Simulation summary

monoclinic CuCd3InS5 (space group C2); HSE; calculated VBM–CBM gap: 1.11 eV
KAuC (space group Cmcm); r²SCAN; heat of formation: -0.21 eV atom⁻¹
orthorhombic NaAgMoO4 (space group Imma); r²SCAN; average volume per atom: 13.8 Å³ per atom
trigonal RbSr2GdSn12O16 (space group P3); r²SCAN; calculated VBM–CBM gap: 2.01 eV
rhombohedral Hf2In2N (space group R-3m); r²SCAN; D_calc: 10.64 g/cm^3; ΔE vs. competing phases: 39 meV/atom; cohesive energy of the solid: 5.36 eV atom⁻¹; density of states at the Fermi energy: 0.41 per eV per atom
tetragonal Mo4ZnSnB4 (space group I-42m); r²SCAN; magnetic moment: 0.00 μ_B/atom
monoclinic PdHfTi2S6 (space group Cm), (010) face; r²SCAN; r²SCAN ΔE_ads(F): -0.35 eV
monoclinic CaMg2AsP (space group P2_1/c); HSE06 with spin-orbit coupling where it matters, at 300 K; HSE06 hole DOS mass: 0.52 mₑ
tetragonal K3PdH3 (space group P4_2/mnm); HSE; calculated min. direct gap: 2.49 eV; calculated band gap with SOC: 2.47 eV
orthorhombic BaLuYSn2Se (space group Pmmn), wavelength: 633, thickness: 10; r²SCAN+rVV10, for the best-conducting or the mean polarisation (remark: above a zero of ε1 at 1.23 eV that is too damped to count); ħω_p of the lowest plasmon (most conductive polarisation or polarisation average): 12.44 eV
wittichenite (BiCu3S3), element: Cu, temperature: 600, vacancies: 0; PET-MAD corrected by r²SCAN, by classical dynamics; log Dtr (or upper bound) for Cu in the ideal lattice at T = 600 K: -5.77 log₁₀ of cm²/s; log₁₀ Cu-ion conductivity (or upper bound) of the defect-free crystal at 600 K from MD with a DFT-corrected potential: -0.78 S/cm; activation energy for Cu diffusion in the perfect crystal from MD with a DFT-corrected potential: 0.33 eV
tetragonal Ba3Nb2O7 (space group I4/mmm); r²SCAN; calculated VBM–CBM gap: 0.00 eV